Crystal  System  Functional  Remark  Maximum total electron-impact ionization cross section [Å²]
gaseous SiMe2(OiPr)  name: isopropoxodimethylsilicon  binary-encounter-Bethe (BEB) theory on Hartree-Fock orbitals with an ωB97M-V threshold  this method missed its lab check  18.3